[rigid-ion Morse (force field)] ZnGeO3 ilmenite, (0001) biaxial strain, ε = +2.4%: elastic strain energy = 16.32 meV/atom, direction-averaged in-plane stress σip (positive for tension) = 10.80 GPa
[r²SCAN+SOC] Sn2PbSi5 (P-42m, No. 111), uniaxially strained by -2.25% along [001], zero transverse strain: elastic strain energy = 4.494 meV/atom, uniaxial stress (+ tensile, − compressive) = -2.500 GPa